Calculated properties

Within DFT (r2SCAN), zinc blende Al₀.₆₇Sc₀.₃₃N doped with 16.7% La on the cation sites (no applied stress, one SQS realization with cell contents Al₂₄Sc₁₆La₈N₄₈) (remark: not checked against measurements) is found to have a ΔE relative to wurtzite of 120.7 meV per formula unit. zinc blende AlN with Dy on 16.7% of the cation sites (stress-free, one quasi-random Al40Dy8N48 cell) was studied in DFT (PBEsol) (remark: not checked against measurements), where its ΔE relative to wurtzite equals 72.0 meV per formula unit.